Simulation summary

1. single Co adatom on Cu(111) with Al in a quarter of its top layer: r2SCAN+rVV10 (remark: the added element's arrangement is assumed) adatom–Cu bond length (shortest) at the most stable site 2.36 Å, vertical adatom height in the most favourable adsorption site, referenced to the clean surface's outermost atom 1.68 Å, Bader charge at the lowest-energy site 0.21 e, abs(m$_{s}$) of the adatom from Hirshfeld partitioning, lowest-energy adsorption site 2.10 Bohr magnetons
2. gaseous Ir(OH), name: hydroxoiridium: CCSD(T)//ωB97X-D3(BJ) (remark: not checked against measurements; a ground state's spin is unsure; not a one-electron transition, so may not be a spectrum's first strong band) E(neutral) − E(anion) at the anion's equilibrium geometry 1.51 eV
3. aqueous [Ca(C3H2O4)(H2O)7], square antiprismatic, singlet, ligand bound by 1 carboxyl O; ligand, in any protonation state: malonate: B3LYP-D4/C-PCM with no outer waters length of the O–H bond to the most positive H atom 0.970 Å, vibrational zero-point energy 580.2 kJ mol⁻¹, coordination number of the Ca center 8
4. gaseous Te(SiMe3)2, name: bis(trimethylsilyl)tellurium: binary-encounter-Bethe (BEB) theory on Hartree-Fock orbitals with an ωB97M-V threshold (remark: not checked against measurements) maximum total electron-impact ionization cross section 29.3 Å², position of the maximum in the electron ionisation cross-section 66 eV
5. single Au atom adsorbed at an A-type, square-microfaceted step of Co(0001): r2SCAN+rVV10 (remark: this method missed its lab check on barriers) hopping activation energy on the upper side of the step, on the terrace 0.106 eV, hopping activation energy along the base of the step 0.287 eV, hopping barrier for interlayer transport down the step, measured from the upper-edge site 0.487 eV, ES barrier for descent by hopping, E$_{saddle}$(step) − E$_{saddle}$(terrace) 0.319 eV, exchange barrier for interlayer transport down the step, measured from the upper-edge site 0.278 eV, excess energy of the exchange-descent transition state over the terrace-diffusion transition state 0.110 eV
6. a-In–Ga–Zn–O with cation ratio In:Ga:Zn = 5:1:6, Zn atom (bonded to 4 O; 3.71 Å from the defect) at an O vacancy (charge +2; the missing O was bonded to 2 In and 1 Ga; nearest metals In at 2.2 Å, Ga at 2.5 Å, Zn at 3.2 Å, Zn at 3.3 Å and In at 3.3 Å): HSE06 on r2SCAN geometries (remark: such values missed their lab check; a learned potential made the glass; includes a lasting rearrangement of the glass) C_Q (e²qQ/h) of ⁶⁷Zn 22.4 MHz
7. TiSi$_{2}$ (#63), substitutional platinum on the silicon site (Pt$_{Si}$), Si site, Wyckoff 4c, nearest neighbor Si, d$_{NN}$ = 2.51 Å: r2SCAN relaxation volume V$_{rel}$ calculated with a supercell of 216 lattice sites 2.8 Å³, shortest defect–Si distance 2.47 Å, off-center displacement of the Pt defect atom 0.06 Å, Bader charge of the Pt defect atom -1.51 e
8. perovskite SrTiO3 with 1 Mg for Ti and 2 Ta for Ti in 8 formula units, lowest arrangement found, stress-free, space group P1, pseudocubic axes a ≤ b ≤ c: r2SCAN+rVV10 (remark: not checked against measurements; its symmetry isn't settled) a-axis length 3.915 Å, b-axis lattice constant 3.915 Å, c-axis lattice constant 3.963 Å, unit-cell volume per formula unit (V/Z) 60.74 Å³, average M–X–M angle between connected octahedra 171.0 degrees